First-principles data

We ran RPBE on a Ca4YNi8Si2(1 0 0) slab [I41/a] (remark: on the CaNi side of (100), nearest to Ca and Ni) and found that its dissociative adsorption barrier of gas-phase N2 (RPBE) is 0.09 eV.
When CoNiSi2 [P21/m] is calculated with PBEsol, the V/N is 11.6 Å3/atom.
We ran r2SCAN on a Ca5Ga19Si(1 3 0) slab [I4] and found that its surface formation energy is 0.74 J m⁻².
When a Sc4AlN3(10-12) slab [P63/mmc] is calculated with r2SCAN, the surface formation energy is 1.74 J m⁻².